DFT results

amorphous InGaZnO<sub>4</sub> quenched at 3 K/ps, In atom (neighbours O at 2.07, 2.16, 2.23 and 2.24 Å; nearest metal In at 3.17 Å; 1.92 Å from the defect) with the most spin in its sphere at an O vacancy holding one H (charge 0; as H on metal; the missing O was bonded to 2 In and 1 Zn; nearest metals In at 1.9 Å, In at 2.1 Å, Zn at 2.1 Å, Ga at 3.3 Å and Zn at 3.4 Å) by HSE06 on r2SCAN geometries (remark: not checked against measurements; a learned potential made the glass; it may ionize in a larger cell; this method's Ga and In couplings were 30 to 70% too small in two measured radicals; the isotropic part lacks core polarization; this form is never the stable one in HSE06) -> ¹¹⁵In Fermi contact hyperfine coupling 3793 MHz, ¹¹⁵In A-tensor principal value (smallest by absolute value) 3732 MHz, ¹¹⁵In hyperfine coupling tensor principal component (intermediate in magnitude) 3739 MHz, A<sub>max</sub>(¹¹⁵In) (hyperfine principal value of largest magnitude) 3908 MHz
reaction MoH(Cp)* → Mo(Cp)* + H* on Si-terminated Mo5Si3(110) by RPBE//rev-vdW-DF2 -> activation barrier relative to the adsorbed reactant 0.08 eV
gold interstitial in amorphous Ta<sub>50</sub>C<sub>25</sub>N<sub>25</sub>, starting positions at the largest voids, after relaxation, mean over sites by PBEsol on r2SCAN geometries (remark: the same calculation in r2SCAN missed its lab check; a learned potential made the glass; other atoms move most in some hops; an estimate, as the glass settled further at some sites; single hops understate the barrier to diffusion) -> E<sub>sol</sub>(TS) of the lowest-barrier hop, ref. bulk Au 3.29 eV
single Al adatom at an A-type step on Al(111) with Mg in every other edge site by r2SCAN+rVV10 (remark: this method missed its lab check on metal adatoms; the added element's arrangement is assumed; one such structure, met by chance) -> adsorption energy from the free atom, once it has entered or rearranged the surface -3.591 eV
sinoite (Si<sub>2</sub>N<sub>2</sub>O), Cu dopant on a Si site (CuSi), overall spin moment 2 μB when the defect charge is -1, 1 μB when it is -2 by HSE (remark: such energies were too low in their lab check) -> photon energy of vertical emission on electron capture at charge -1, if radiative 3.30 eV, vertical optical transition energy for electron ionization at q = -2 4.70 eV, vertical photoluminescence energy for hole capture at charge -2 1.90 eV, vertical absorption energy for exciting a valence band electron to the defect at charge -1 3.30 eV
pristine Ir(111) slab, band of the symmetric C-H stretch of CH3 bonded to C (the higher in wavenumber of 2 such; one mode per cell) at the reacting site after the step ZnEt2 → ZnEt* + Et*, cell covering 1.0 square nanometres by rev-vdW-DF2 (remark: the product may have lower forms) -> ⟨d⟩ of the stretching bonds 1.105 angstrom
α-cristobalite SiO2(101) with 4.9 single silanols per nm², reaction O-H* + Cr(acac)3 → O-Cr(acac)2* + Hacac (first ligand exchange), 1.63 nm² cell by ωB97M-V//r2SCAN+rVV10 (remark: r2SCAN+rVV10 missed its lab check on barriers; the path ends above the lowest product, and the step's own rise may be far lower; the saddle may be that of another motion) -> maximum uphill energy along the full pathway through desorption, from any state to any later one 1.66 eV
one S atom on free-standing graphene with a trivacancy by r2SCAN+rVV10 (remark: r2SCAN+rVV10 missed the one such barrier measured; bonds of the sheet break open; only between two bound sites, not for getting free; the top is a crossing of two spin states, not a saddle; leaving the opening costs more) -> ΔE‡ for passage through the sheet (from the landing site) 0.40 eV
HfSiO4 (space group I41/amd), Si on Hf's site next to Si on Hf's site, charge +3, spin 3/2, about C1 symmetry, nucleus: O with 1 Si at 1.64 Å and 2 Hf at 2.15 to 2.22 Å, 4.43 Å from the atom with the most spin by r2SCAN on HSE06 geometries -> ¹⁷O quadrupole coupling constant -2.24 MHz, integrated spin magnetization in the atom's Voronoi volume 0.073 electrons
HfZrO<sub>4</sub> (space group Pc, no. 7), O–W defect pair (O<sub>i</sub>–W<sub>Hf</sub>), polar orthorhombic phase, Hf and Zr in alternate (001) planes, charge +1, spin 1/2, about C1 symmetry, nucleus: O with 1 W at 2.04 Å, 2 Zr at 2.15 to 2.34 Å and 1 Hf at 2.49 Å, 2.57 Å from the atom with the most spin by HSE (remark: this charge is never the stable one) -> isotropic part of the ¹⁷O hyperfine tensor -3.22 MHz, A<sub>dip</sub>(¹⁷O) (A∥ = A<sub>iso</sub> + 2A_dip) -3.02 MHz, ¹⁷O quadrupole coupling constant -2.98 MHz, asymmetry parameter η 0.28, integrated spin magnetization in the atom's Voronoi volume 0.013 electrons, s-orbital spin population in the atom's PAW sphere 0.001 electrons
the gas-phase dissociative electron attachment e⁻ + TeMe(OSiMe3) → TeMe + OSiMe3⁻ by r2SCAN-D4//ωB97X-D3(BJ) (remark: not checked against measurements) -> thermochemical threshold at 0 K -0.19 eV
NiCl<sub>2</sub>(10-14) with a single NiCl<sub>2</sub> unit added, reaction NiH2* → NiH2(g) at the added Ni atom (originally bonded to 4 Cl), simulation cell with a 1.44 nm² cross-section parallel to the surface by ωB97M-V//r2SCAN+rVV10 (remark: not checked against measurements; a state may be metastable; another spin state is close in energy) -> desorption energy of the volatile etch product 2.00 eV